We ran r2SCAN+rVV10 on the (1 1 0) surface plane of LiMgSb in F4̄3m and found that its surface energy is 0.66 J/m². When the (101̄0) surface plane of Sc₅Pt₉Si₇ in P6̄ is calculated with r2SCAN, the surface energy is 1.81 J/m². We ran r2SCAN+rVV10 on the (1 1 0) surface plane of half-Heusler LiCdSb and found that its surface energy is 0.55 J/m². We ran r2SCAN+rVV10 on the (111) surface of NbRuSb in F-43m (remark: may be polar) and found that its surface energy is 2.23 J/m².